Formula, Symmetry, Functional, Calculated band gap [eV], measured
RbSnS4, P21/c, an optimally tuned hybrid with spin-orbit coupling, 2.93, RbSnS4 (phase not stated): band gap 2.16 eV
FeAu3In20Se32, C2, HSE06, 0.00, -
c-BN, -, HSE06, 5.80, "band gap 6.4 eV (zincblende, 300 K)"
KSCN, Pbcm, evGW0, 7.43, -
1T''-NbTe₂, -, rev-vdW-DF2, 0.00, "band gap 0 eV (a metal, no gap)"
InSiSe3, R-3, G0W0 with spin-orbit coupling, 1.88, -
TiSn₄O₁₀, P-1, HSE06, 3.70, -
InAl16Sb15O48, R3, HSE06, 3.51, -